First-principles data

Within r2SCAN, Ir3Rh15Al16Ga2 [C2/m] (close pair) is found to have a minimum Ga–Ga separation of 2.988 Å.